Formula & Method & Remark & Result \\
\hline
GaAs0.1875Sb0.8125/In0.3125Ga0.6875As on In0.375Al0.625As(001) & HSE06+SOC & - & conduction-band edge of In$_{0.3125}$Ga$_{0.6875}$As above that of GaAs$_{0.1875}$Sb$_{0.8125}$ -0.678 eV; valence-band edge of GaAs$_{0.1875}$Sb$_{0.8125}$ above that of In$_{0.3125}$Ga$_{0.6875}$As 0.723 eV; calculated E$_g$(GaAs$_{0.1875}$Sb$_{0.8125}$) 0.673 eV; calculated E$_g$(In$_{0.3125}$Ga$_{0.6875}$As) 0.719 eV \\
Zn$_{0.125}$Cd$_{0.875}$Se/MgSe$_{0.75}$Te$_{0.25}$ heterostructure on Zn$_{0.125}$Cd$_{0.875}$Se(001) & HSE06+SOC & - & conduction-band edge of MgSe$_{0.75}$Te$_{0.25}$ above that of Zn$_{0.125}$Cd$_{0.875}$Se 1.22 eV; valence-band edge of Zn$_{0.125}$Cd$_{0.875}$Se above that of MgSe$_{0.75}$Te$_{0.25}$ 0.272 eV; calculated E$_g$(Zn$_{0.125}$Cd$_{0.875}$Se) 1.45 eV; calculated E$_g$(MgSe$_{0.75}$Te$_{0.25}$) 2.94 eV \\
InAs/In$_{0.25}$Al$_{0.75}$As$_{0.4375}$Sb$_{0.5625}$ heterostructure on In$_{0.75}$Al$_{0.25}$As(001) & HSE06+SOC & - & conduction-band edge of In$_{0.25}$Al$_{0.75}$As$_{0.4375}$Sb$_{0.5625}$ above that of InAs 1.26 eV; valence-band edge of InAs above that of In$_{0.25}$Al$_{0.75}$As$_{0.4375}$Sb$_{0.5625}$ -0.0845 eV; calculated E$_g$(InAs) 0.316 eV; calculated E$_g$(In$_{0.25}$Al$_{0.75}$As$_{0.4375}$Sb$_{0.5625}$) 1.49 eV \\
GaAs0.5Sb0.5/In0.1875Al0.8125As on In0.15Ga0.85As(001) & HSE06+SOC & - & conduction-band edge of In$_{0.1875}$Al$_{0.8125}$As above that of GaAs$_{0.5}$Sb$_{0.5}$ 0.0692 eV; valence-band edge of GaAs$_{0.5}$Sb$_{0.5}$ above that of In$_{0.1875}$Al$_{0.8125}$As 1.04 eV; calculated E$_g$(GaAs$_{0.5}$Sb$_{0.5}$) 0.844 eV; calculated E$_g$(In$_{0.1875}$Al$_{0.8125}$As) 1.95 eV \\
GaAs0.6875P0.3125/ZnSe on Ge(110) & HSE06+SOC & this method failed a lab check: barrier for electrons & conduction-band edge of ZnSe above that of GaAs$_{0.6875}$P$_{0.3125}$ -0.0368 eV \\
AlP$_{0.8125}$Sb$_{0.1875}$/GaP heterostructure on GaP(110) & HSE06+SOC & - & conduction-band edge of GaP above that of AlP$_{0.8125}$Sb$_{0.1875}$ 0.817 eV; valence-band edge of AlP$_{0.8125}$Sb$_{0.1875}$ above that of GaP 0.297 eV; calculated E$_g$(GaP) 2.22 eV \\
In0.5Ga0.5As/Al0.75Ga0.25As0.25Sb0.75 on InP(001) & HSE06+SOC & - & conduction-band edge of Al$_{0.75}$Ga$_{0.25}$As$_{0.25}$Sb$_{0.75}$ above that of In$_{0.5}$Ga$_{0.5}$As 0.897 eV; valence-band edge of In$_{0.5}$Ga$_{0.5}$As above that of Al$_{0.75}$Ga$_{0.25}$As$_{0.25}$Sb$_{0.75}$ -0.312 eV; calculated E$_g$(In$_{0.5}$Ga$_{0.5}$As) 0.652 eV; calculated E$_g$(Al$_{0.75}$Ga$_{0.25}$As$_{0.25}$Sb$_{0.75}$) 1.24 eV \\
ZnO/Cd0.25Zn0.75O on ZnO(0001) & HSE06+SOC & - & conduction-band edge of Cd$_{0.25}$Zn$_{0.75}$O above that of ZnO -0.549 eV; calculated E$_g$(ZnO) 2.47 eV; calculated E$_g$(Cd$_{0.25}$Zn$_{0.75}$O) 1.86 eV \\
PbTiO$_3$/CaSnO$_3$ heterostructure on KTaO$_3$(001) & a dielectric-dependent hybrid+SOC & this method failed a lab check: barrier for electrons & conduction-band edge of CaSnO$_3$ above that of PbTiO$_3$ 0.597 eV \\
In0.125Ga0.875Sb/AlAs0.3125Sb0.6875 on In0.8125Ga0.1875As(001) & HSE06+SOC & - & conduction-band edge of AlAs$_{0.3125}$Sb$_{0.6875}$ above that of In$_{0.125}$Ga$_{0.875}$Sb 0.265 eV; valence-band edge of In$_{0.125}$Ga$_{0.875}$Sb above that of AlAs$_{0.3125}$Sb$_{0.6875}$ 0.723 eV; calculated E$_g$(In$_{0.125}$Ga$_{0.875}$Sb) 0.508 eV; calculated E$_g$(AlAs$_{0.3125}$Sb$_{0.6875}$) 1.50 eV \\
In$_{0.125}$Ga$_{0.875}$Sb/In$_{0.5625}$Al$_{0.4375}$As heterostructure on GaSb(001) & HSE06+SOC & - & conduction-band edge of In$_{0.5625}$Al$_{0.4375}$As above that of In$_{0.125}$Ga$_{0.875}$Sb -0.293 eV; valence-band edge of In$_{0.125}$Ga$_{0.875}$Sb above that of In$_{0.5625}$Al$_{0.4375}$As 0.727 eV; calculated E$_g$(In$_{0.125}$Ga$_{0.875}$Sb) 0.453 eV; calculated E$_g$(In$_{0.5625}$Al$_{0.4375}$As) 0.887 eV \\
In$_{0.375}$Ga$_{0.625}$As/Al$_{0.3125}$Ga$_{0.6875}$As$_{0.625}$P$_{0.375}$ heterostructure on In$_{0.25}$Ga$_{0.75}$As(001) & HSE06+SOC & - & conduction-band edge of Al$_{0.3125}$Ga$_{0.6875}$As$_{0.625}$P$_{0.375}$ above that of In$_{0.375}$Ga$_{0.625}$As 0.580 eV; valence-band edge of In$_{0.375}$Ga$_{0.625}$As above that of Al$_{0.3125}$Ga$_{0.6875}$As$_{0.625}$P$_{0.375}$ 0.238 eV; calculated E$_g$(In$_{0.375}$Ga$_{0.625}$As) 0.770 eV; calculated E$_g$(Al$_{0.3125}$Ga$_{0.6875}$As$_{0.625}$P$_{0.375}$) 1.59 eV \\
In$_{0.1875}$Ga$_{0.8125}$As$_{0.5625}$P$_{0.4375}$/In$_{0.1875}$Ga$_{0.8125}$As$_{0.4375}$P$_{0.5625}$ heterostructure on GaAs(001) & HSE06+SOC & - & conduction-band edge of In$_{0.1875}$Ga$_{0.8125}$As$_{0.4375}$P$_{0.5625}$ above that of In$_{0.1875}$Ga$_{0.8125}$As$_{0.5625}$P$_{0.4375}$ 0.0717 eV; valence-band edge of In$_{0.1875}$Ga$_{0.8125}$As$_{0.5625}$P$_{0.4375}$ above that of In$_{0.1875}$Ga$_{0.8125}$As$_{0.4375}$P$_{0.5625}$ 0.0564 eV; calculated E$_g$(In$_{0.1875}$Ga$_{0.8125}$As$_{0.5625}$P$_{0.4375}$) 1.52 eV; calculated E$_g$(In$_{0.1875}$Ga$_{0.8125}$As$_{0.4375}$P$_{0.5625}$) 1.65 eV \\
In0.75Ga0.25As/In0.1875Al0.8125As0.5Sb0.5 on In0.75Al0.25As(001) & HSE06+SOC & - & conduction-band edge of In$_{0.1875}$Al$_{0.8125}$As$_{0.5}$Sb$_{0.5}$ above that of In$_{0.75}$Ga$_{0.25}$As 1.15 eV; valence-band edge of In$_{0.75}$Ga$_{0.25}$As above that of In$_{0.1875}$Al$_{0.8125}$As$_{0.5}$Sb$_{0.5}$ -0.0157 eV; calculated E$_g$(In$_{0.75}$Ga$_{0.25}$As) 0.415 eV; calculated E$_g$(In$_{0.1875}$Al$_{0.8125}$As$_{0.5}$Sb$_{0.5}$) 1.55 eV \\
Si$_{0.15625}$Ge$_{0.84375}$/Si heterostructure on Si$_{0.25}$Ge$_{0.75}$(110) & HSE06+SOC & - & conduction-band edge of Si above that of Si$_{0.15625}$Ge$_{0.84375}$ -0.505 eV; valence-band edge of Si$_{0.15625}$Ge$_{0.84375}$ above that of Si 0.529 eV; calculated E$_g$(Si$_{0.15625}$Ge$_{0.84375}$) 0.885 eV; calculated E$_g$(Si) 0.909 eV \\
Zn$_{0.4375}$Cd$_{0.5625}$Se/MgS$_{0.1875}$Se$_{0.8125}$ heterostructure on InP(001) & HSE06+SOC & - & conduction-band edge of MgS$_{0.1875}$Se$_{0.8125}$ above that of Zn$_{0.4375}$Cd$_{0.5625}$Se 1.02 eV; valence-band edge of Zn$_{0.4375}$Cd$_{0.5625}$Se above that of MgS$_{0.1875}$Se$_{0.8125}$ 0.902 eV; calculated E$_g$(Zn$_{0.4375}$Cd$_{0.5625}$Se) 1.68 eV; calculated E$_g$(MgS$_{0.1875}$Se$_{0.8125}$) 3.61 eV \\
Ge$_{0.875}$Sn$_{0.125}$/Si$_{0.875}$Ge$_{0.03125}$Sn$_{0.09375}$ heterostructure on Ge$_{0.9}$Sn$_{0.1}$(110) & HSE06+SOC & - & conduction-band edge of Si$_{0.875}$Ge$_{0.03125}$Sn$_{0.09375}$ above that of Ge$_{0.875}$Sn$_{0.125}$ -0.127 eV; valence-band edge of Ge$_{0.875}$Sn$_{0.125}$ above that of Si$_{0.875}$Ge$_{0.03125}$Sn$_{0.09375}$ 0.482 eV; calculated E$_g$(Ge$_{0.875}$Sn$_{0.125}$) 0.295 eV; calculated E$_g$(Si$_{0.875}$Ge$_{0.03125}$Sn$_{0.09375}$) 0.651 eV \\
Al$_{0.0625}$Ga$_{0.9375}$As$_{0.5}$Sb$_{0.5}$/In$_{0.4375}$Al$_{0.1875}$Ga$_{0.375}$As heterostructure on InP(001) & HSE06+SOC & - & conduction-band edge of In$_{0.4375}$Al$_{0.1875}$Ga$_{0.375}$As above that of Al$_{0.0625}$Ga$_{0.9375}$As$_{0.5}$Sb$_{0.5}$ -0.348 eV; valence-band edge of Al$_{0.0625}$Ga$_{0.9375}$As$_{0.5}$Sb$_{0.5}$ above that of In$_{0.4375}$Al$_{0.1875}$Ga$_{0.375}$As 0.442 eV; calculated E$_g$(Al$_{0.0625}$Ga$_{0.9375}$As$_{0.5}$Sb$_{0.5}$) 0.824 eV; calculated E$_g$(In$_{0.4375}$Al$_{0.1875}$Ga$_{0.375}$As) 0.918 eV \\
In0.5625Ga0.4375As/GaAs0.0625Sb0.9375 on InP(001) & HSE06+SOC & - & conduction-band edge of GaAs$_{0.0625}$Sb$_{0.9375}$ above that of In$_{0.5625}$Ga$_{0.4375}$As 0.863 eV; valence-band edge of In$_{0.5625}$Ga$_{0.4375}$As above that of GaAs$_{0.0625}$Sb$_{0.9375}$ -0.776 eV; calculated E$_g$(In$_{0.5625}$Ga$_{0.4375}$As) 0.601 eV; calculated E$_g$(GaAs$_{0.0625}$Sb$_{0.9375}$) 0.688 eV \\
In$_{0.3125}$Al$_{0.6875}$N/Al$_{0.1875}$Ga$_{0.8125}$N heterostructure on GaN(0001) & HSE06+SOC & - & conduction-band edge of Al$_{0.1875}$Ga$_{0.8125}$N above that of In$_{0.3125}$Al$_{0.6875}$N 0.403 eV; calculated E$_g$(Al$_{0.1875}$Ga$_{0.8125}$N) 3.57 eV \\
La$_{0.5}$Bi$_{0.5}$Al$_{0.25}$Sc$_{0.75}$O$_3$/NaSbO$_3$ heterostructure on NaNbO$_3$(001) & a dielectric-dependent hybrid+SOC & this method failed a lab check: barrier for electrons & conduction-band edge of NaSbO$_3$ above that of La$_{0.5}$Bi$_{0.5}$Al$_{0.25}$Sc$_{0.75}$O$_3$ -1.77 eV \\
β-Al$_{0.25}$In$_{0.25}$Ga$_{1.5}$O$_3$/β-Al$_{0.5}$In$_{0.5}$GaO$_3$ heterostructure on β-Al$_{0.25}$In$_{0.25}$Ga$_{1.5}$O$_3$($\bar{2}$01) & a dielectric-dependent hybrid+SOC & - & conduction-band edge of β-Al$_{0.5}$In$_{0.5}$GaO$_3$ above that of β-Al$_{0.25}$In$_{0.25}$Ga$_{1.5}$O$_3$ 0.0564 eV; calculated E$_g$(β-Al$_{0.25}$In$_{0.25}$Ga$_{1.5}$O$_3$) 4.95 eV; calculated E$_g$(β-Al$_{0.5}$In$_{0.5}$GaO$_3$) 4.75 eV \\
Si$_{0.0625}$Ge$_{0.84375}$Sn$_{0.09375}$/Si heterostructure on Si$_{0.78125}$Ge$_{0.21875}$(001) & HSE06+SOC & - & conduction-band edge of Si above that of Si$_{0.0625}$Ge$_{0.84375}$Sn$_{0.09375}$ -0.437 eV; valence-band edge of Si$_{0.0625}$Ge$_{0.84375}$Sn$_{0.09375}$ above that of Si 1.13 eV; calculated E$_g$(Si) 0.979 eV \\
La$_{0.5}$Y$_{0.5}$Sc$_{0.75}$Lu$_{0.25}$O$_3$/LaScO$_3$ heterostructure on LaScO$_3$(001) & a dielectric-dependent hybrid+SOC & this method failed a lab check: barrier for electrons & conduction-band edge of LaScO$_3$ above that of La$_{0.5}$Y$_{0.5}$Sc$_{0.75}$Lu$_{0.25}$O$_3$ -0.192 eV \\
In$_{0.3125}$Ga$_{0.6875}$N/Al$_{0.75}$Ga$_{0.25}$N heterostructure on In$_{0.0625}$Ga$_{0.9375}$N(0001) & HSE06+SOC & - & conduction-band edge of Al$_{0.75}$Ga$_{0.25}$N above that of In$_{0.3125}$Ga$_{0.6875}$N 1.72 eV; calculated E$_g$(In$_{0.3125}$Ga$_{0.6875}$N) 1.96 eV; calculated E$_g$(Al$_{0.75}$Ga$_{0.25}$N) 4.41 eV \\
In$_{0.375}$Ga$_{0.625}$As$_{0.4375}$Sb$_{0.5625}$/In$_{0.1875}$Al$_{0.8125}$As$_{0.1875}$Sb$_{0.8125}$ heterostructure on InAs(001) & HSE06+SOC & - & conduction-band edge of In$_{0.1875}$Al$_{0.8125}$As$_{0.1875}$Sb$_{0.8125}$ above that of In$_{0.375}$Ga$_{0.625}$As$_{0.4375}$Sb$_{0.5625}$ 0.901 eV; valence-band edge of In$_{0.375}$Ga$_{0.625}$As$_{0.4375}$Sb$_{0.5625}$ above that of In$_{0.1875}$Al$_{0.8125}$As$_{0.1875}$Sb$_{0.8125}$ 0.200 eV; calculated E$_g$(In$_{0.375}$Ga$_{0.625}$As$_{0.4375}$Sb$_{0.5625}$) 0.323 eV; calculated E$_g$(In$_{0.1875}$Al$_{0.8125}$As$_{0.1875}$Sb$_{0.8125}$) 1.42 eV \\
In0.3125Ga0.6875As/Al0.5625Ga0.4375As0.5625Sb0.4375 on In0.375Al0.625As(001) & HSE06+SOC & - & conduction-band edge of Al$_{0.5625}$Ga$_{0.4375}$As$_{0.5625}$Sb$_{0.4375}$ above that of In$_{0.3125}$Ga$_{0.6875}$As 0.911 eV; valence-band edge of In$_{0.3125}$Ga$_{0.6875}$As above that of Al$_{0.5625}$Ga$_{0.4375}$As$_{0.5625}$Sb$_{0.4375}$ -0.117 eV; calculated E$_g$(In$_{0.3125}$Ga$_{0.6875}$As) 0.719 eV; calculated E$_g$(Al$_{0.5625}$Ga$_{0.4375}$As$_{0.5625}$Sb$_{0.4375}$) 1.51 eV \\
GaAs$_{0.625}$Sb$_{0.375}$/In$_{0.75}$Al$_{0.25}$As heterostructure on In$_{0.375}$Al$_{0.625}$As(001) & HSE06+SOC & - & conduction-band edge of In$_{0.75}$Al$_{0.25}$As above that of GaAs$_{0.625}$Sb$_{0.375}$ -0.236 eV; valence-band edge of GaAs$_{0.625}$Sb$_{0.375}$ above that of In$_{0.75}$Al$_{0.25}$As 0.362 eV; calculated E$_g$(GaAs$_{0.625}$Sb$_{0.375}$) 0.766 eV; calculated E$_g$(In$_{0.75}$Al$_{0.25}$As) 0.892 eV \\
GaAs$_{0.9375}$P$_{0.0625}$/AlP heterostructure on GaAs$_{0.1875}$P$_{0.8125}$(001) & HSE06+SOC & - & conduction-band edge of AlP above that of GaAs$_{0.9375}$P$_{0.0625}$ -0.548 eV; valence-band edge of GaAs$_{0.9375}$P$_{0.0625}$ above that of AlP 1.26 eV; calculated E$_g$(GaAs$_{0.9375}$P$_{0.0625}$) 1.52 eV; calculated E$_g$(AlP) 2.23 eV \\
In$_{0.125}$Ga$_{0.875}$As$_{0.25}$Sb$_{0.75}$/In$_{0.4375}$Al$_{0.5625}$As$_{0.5625}$Sb$_{0.4375}$ heterostructure on InAs(001) & HSE06+SOC & - & conduction-band edge of In$_{0.4375}$Al$_{0.5625}$As$_{0.5625}$Sb$_{0.4375}$ above that of In$_{0.125}$Ga$_{0.875}$As$_{0.25}$Sb$_{0.75}$ 0.312 eV; valence-band edge of In$_{0.125}$Ga$_{0.875}$As$_{0.25}$Sb$_{0.75}$ above that of In$_{0.4375}$Al$_{0.5625}$As$_{0.5625}$Sb$_{0.4375}$ 0.463 eV; calculated E$_g$(In$_{0.125}$Ga$_{0.875}$As$_{0.25}$Sb$_{0.75}$) 0.344 eV; calculated E$_g$(In$_{0.4375}$Al$_{0.5625}$As$_{0.5625}$Sb$_{0.4375}$) 1.12 eV \\
In$_{0.5625}$Ga$_{0.4375}$As/In$_{0.5625}$Al$_{0.25}$Ga$_{0.1875}$As heterostructure on InP(001) & HSE06+SOC & - & conduction-band edge of In$_{0.5625}$Al$_{0.25}$Ga$_{0.1875}$As above that of In$_{0.5625}$Ga$_{0.4375}$As 0.240 eV; valence-band edge of In$_{0.5625}$Ga$_{0.4375}$As above that of In$_{0.5625}$Al$_{0.25}$Ga$_{0.1875}$As 0.141 eV; calculated E$_g$(In$_{0.5625}$Ga$_{0.4375}$As) 0.601 eV; calculated E$_g$(In$_{0.5625}$Al$_{0.25}$Ga$_{0.1875}$As) 0.981 eV \\
In$_{0.3125}$Ga$_{0.6875}$As$_{0.125}$Sb$_{0.875}$/In$_{0.25}$Al$_{0.75}$As$_{0.3125}$Sb$_{0.6875}$ heterostructure on GaSb(001) & HSE06+SOC & - & conduction-band edge of In$_{0.25}$Al$_{0.75}$As$_{0.3125}$Sb$_{0.6875}$ above that of In$_{0.3125}$Ga$_{0.6875}$As$_{0.125}$Sb$_{0.875}$ 0.627 eV; valence-band edge of In$_{0.3125}$Ga$_{0.6875}$As$_{0.125}$Sb$_{0.875}$ above that of In$_{0.25}$Al$_{0.75}$As$_{0.3125}$Sb$_{0.6875}$ 0.459 eV; calculated E$_g$(In$_{0.3125}$Ga$_{0.6875}$As$_{0.125}$Sb$_{0.875}$) 0.333 eV; calculated E$_g$(In$_{0.25}$Al$_{0.75}$As$_{0.3125}$Sb$_{0.6875}$) 1.42 eV \\